DFT results

Crystal; System; Method; Remark; Imaginary wavenumber with the rest of the glass held still [cm-1]; Distance from the attacked Si to the leaving C [Å]; Distance from the attacked Si to the molecule's Cl [Å]; Distance from the molecule's Cl to the transferred H [Å]; Distance from the leaving C to the transferred H [Å]
hydrogenated amorphous silicon carbonitride (SiCN:H) with 39% H (modelled as Si36N22C28H54); reaction Si-CH3 + HCl → Si-Cl + CH4 of one molecule with one Si-CH3 bond, at one 1.87 Å bond picked as typical, with the attacked Si bonded to 1 H and 3 C, and the leaving C to 3 H and 1 Si at angles of 105°, 113° and 114° to the bond, at the transition state; r²SCAN+rVV10; "the glass is a bond-switching model; the highest of 2 saddles; a higher saddle may lie on the way"; 327; 2.14; 3.86; 1.92; 1.21